DFT results

Mg₂CrI₆ (space group #12) / r2SCAN+U+rVV10 / me*: 2.30 mₑ
Yb₂SI₂ (space group #166) / r2SCAN+rVV10 / electron density-of-states effective mass: 2.0 mₑ / effective conduction band density of states (300 K): 7.1e+19 cm^-3 / energy separation to the next conduction band: 2.20 eV / hole effective mass: 14 mₑ / valence band DOS mass: 15 mₑ / VB effective density of states at 300 K: 1.5e+21 cm^-3